First-principles data

Calculations on the gas-phase dissociative ionization e⁻ + Co(NH2)(cod) → Co(NH2)⁺ + cod + 2 e⁻ (cod: 1,5-cyclooctadiene) with r2SCAN-D4//ωB97X-D3(BJ) (remark: not checked against measurements) yield a thermodynamic threshold (T = 0 K) of 9.72 eV. Calculations on the gas-phase dissociative ionization e⁻ + Sc(NH2)(OEt)2 → Sc(OEt)2⁺ + NH2 + 2 e⁻ with ωB97M-V//ωB97X-D3(BJ) (remark: not checked against measurements) yield a thermodynamic threshold (T = 0 K) of 9.84 eV. With PBE0-D3(BJ)//ωB97X-D3(BJ), we obtain for the gas-phase ion-pair formation e⁻ + MnCp(C2Me2)(CO) → Mn(C2Me2)(CO)⁺ + Cp⁻ + e⁻ (C2Me2: 2-butyne) (remark: not checked against measurements; a ground state's spin is unsure) a thermodynamic threshold (T = 0 K) of 7.18 eV. Calculations on the gas-phase dissociative electron attachment e⁻ + ScCl2(NMe2) → ScCl(NMe2)⁻ + Cl with ωB97M-V//ωB97X-D3(BJ) (remark: not checked against measurements) yield a thermodynamic threshold (T = 0 K) of 4.46 eV. With PBE0-D3(BJ)//ωB97X-D3(BJ), we obtain for the gas-phase ion-pair formation e⁻ + Te(SMe)2 → Te(SMe)⁻ + SMe⁺ (rearranged) + e⁻ (remark: not checked against measurements) a thermodynamic threshold (T = 0 K) of 8.28 eV. Calculations on the gas-phase dissociative ionization e⁻ + Si(NCO)4 → Si(NCO)3 + NCO⁺ + 2 e⁻ with CCSD(T)//ωB97X-D3(BJ) (remark: not checked against measurements) yield a thermodynamic threshold (T = 0 K) of 17.06 eV. Calculations on the gas-phase dissociative ionization e⁻ + NiF(iPr-amd) → Ni(iPr-amd)⁺ + F + 2 e⁻ (iPr-amd: N,N'-diisopropylacetamidinato) with PBE0-D3(BJ)//ωB97X-D3(BJ) (remark: not checked against measurements) yield a thermodynamic threshold (T = 0 K) of 11.11 eV. With CCSD(T)//ωB97X-D3(BJ), we obtain for the gas-phase dissociative electron attachment e⁻ + SeMe(NiPr2) → SeMe + NiPr2⁻ (remark: not checked against measurements) a thermodynamic threshold (T = 0 K) of 1.20 eV. With ωB97M-V//ωB97X-D3(BJ), we obtain for the gas-phase dissociative electron attachment e⁻ + Mg(EtCp)F → Mg(EtCp)⁻ + F (remark: not checked against measurements) a thermodynamic threshold (T = 0 K) of 5.01 eV. Calculations on the gas-phase dissociative electron attachment e⁻ + MoF5(hmds) → MoF5⁻ + hmds (hmds: bis(trimethylsilyl)amido) with B2GP-PLYP-D3(BJ)//ωB97X-D3(BJ) (remark: not checked against measurements) yield a thermodynamic threshold (T = 0 K) of -0.36 eV. Calculations on the gas-phase dissociative electron attachment e⁻ + BCl2(hfac) → BCl(hfac) + Cl⁻ (hfac: hexafluoroacetylacetonato) with r2SCAN-D4//ωB97X-D3(BJ) (remark: not checked against measurements) yield a thermodynamic threshold (T = 0 K) of -0.98 eV. With PBE0-D3(BJ)//ωB97X-D3(BJ), we obtain for the gas-phase dissociative ionization e⁻ + Si(NMe2)(OMe)3 → Si(OMe)3 + NMe2⁺ (rearranged) + 2 e⁻ (remark: not checked against measurements) a thermodynamic threshold (T = 0 K) of 10.04 eV. Calculations on the gas-phase dissociative ionization e⁻ + LaPhCl2 → LaCl2⁺ + Ph + 2 e⁻ with r2SCAN-D4//ωB97X-D3(BJ) (remark: not checked against measurements) yield a thermodynamic threshold (T = 0 K) of 9.07 eV. With CCSD(T)//ωB97X-D3(BJ), we obtain for the gas-phase dissociative ionization e⁻ + HfCl2(OiPr) → HfCl(OiPr) + Cl⁺ + 2 e⁻ (remark: not checked against measurements; the spin-orbit correction may lower a closed shell slightly too much) a thermodynamic threshold (T = 0 K) of 17.88 eV. Calculations on the gas-phase dissociative electron attachment e⁻ + Co(iPr-amd)2 → Co(iPr-amd)⁻ + iPr-amd (iPr-amd: N,N'-diisopropylacetamidinato) with B2GP-PLYP-D3(BJ)//ωB97X-D3(BJ) (remark: not checked against measurements; a ground state's spin is unsure) yield a thermodynamic threshold (T = 0 K) of 4.16 eV. Calculations on the gas-phase dissociative electron attachment e⁻ + Co(vtms)(CO)2(NO) → Co(CO)2(NO)⁻ + SiMe3(vinyl) (vtms: vinyltrimethylsilane) with r2SCAN-D4//ωB97X-D3(BJ) (remark: not checked against measurements) yield a thermodynamic threshold (T = 0 K) of -0.55 eV. Calculations on the gas-phase dissociative ionization e⁻ + BMe2(CH2Ph) → BMe(CH2Ph)⁺ (rearranged) + CH3 + 2 e⁻ with CCSD(T)//ωB97X-D3(BJ) (remark: not checked against measurements) yield a thermodynamic threshold (T = 0 K) of 10.12 eV. With r2SCAN-D4//ωB97X-D3(BJ), we obtain for the gas-phase ion-pair formation e⁻ + W(CO)5(py) → W(CO)4(py)⁻ + CO⁺ + e⁻ (py: pyridine) (remark: not checked against measurements) a thermodynamic threshold (T = 0 K) of 13.97 eV. With B2GP-PLYP-D3(BJ)//ωB97X-D3(BJ), we obtain for the gas-phase dissociative ionization e⁻ + ZnH(NMe2) → ZnH + NMe2⁺ (rearranged) + 2 e⁻ (remark: not checked against measurements) a thermodynamic threshold (T = 0 K) of 8.74 eV. With ωB97M-V//ωB97X-D3(BJ), we obtain for the gas-phase dissociative ionization e⁻ + MgCp2(OH2) → MgCp2 + H2O⁺ + 2 e⁻ (remark: not checked against measurements) a thermodynamic threshold (T = 0 K) of 12.73 eV. With CCSD(T)//ωB97X-D3(BJ), we obtain for the gas-phase dissociative electron attachment e⁻ + GeMe3Et → GeMe2Et + CH3⁻ (remark: not checked against measurements) a thermodynamic threshold (T = 0 K) of 3.43 eV. Calculations on the gas-phase ion-pair formation e⁻ + AsMe2(SiMe3) → AsMe(SiMe3)⁺ (rearranged) + CH3⁻ + e⁻ with B2GP-PLYP-D3(BJ)//ωB97X-D3(BJ) (remark: not checked against measurements) yield a thermodynamic threshold (T = 0 K) of 9.89 eV. Calculations on the gas-phase dissociative ionization e⁻ + Fe(C2Me2)(CO)4 → Fe(CO)4 + MeC≡CMe⁺ + 2 e⁻ (C2Me2: 2-butyne) with ωB97M-V//ωB97X-D3(BJ) (remark: not checked against measurements; the double hybrid and the other functionals disagree; a ground state's spin is unsure) yield a thermodynamic threshold (T = 0 K) of 10.21 eV. Calculations on the gas-phase dissociative ionization e⁻ + Hf(iPr)Cl3 → Hf(iPr)Cl2⁺ (rearranged) + Cl + 2 e⁻ with CCSD(T)//ωB97X-D3(BJ) (remark: not checked against measurements) yield a thermodynamic threshold (T = 0 K) of 12.03 eV.